Simulation summary

| Compound | Space group | Method | Remark | Result |
|---|---|---|---|---|
| ZrSnW2N6 | No. 146 | r²SCAN+rVV10 | - | ρ_calc 9.36 g/cc; energy above the convex hull of competing phases 196 meV per atom; energy of cohesion 6.06 eV per atom; Fermi-level density of states 0.52 per eV per atom |
| hcp FeH | - | r²SCAN | - | V/N 6.8 A^3/atom |
| Fe4CoPt3 | P4/mmm | r²SCAN | - | V/N 13.4 A^3/atom |
| Cr3CoB2 | No. 42 | r²SCAN | the magnetic order is undecided | net magnetic moment μ 0.00 μB/atom |
| ThFe2GeC | No. 63 | GGA-PBEsol | - | ρ_calc 10.06 g/cc; Fermi-level density of states 0.60 per eV per atom |
| Ba3Sn3N4 | I4mm | r²SCAN | - | net magnetic moment μ 0.00 μB/atom |
| CrHfN | No. 129 | r²SCAN | - | largest site-resolved magnetic moment 1.87 μ_B; μ_0M_s 0.00 T; absolute DOS spin polarization at EF 0.00 %; energy of the lowest non-ferromagnetic order relative to the ferromagnetic state -208 meV per magnetic atom |
| Fe2Rh3Si | No. 123 | r²SCAN | the magnetic order is undecided | net magnetic moment μ 1.37 μB/atom |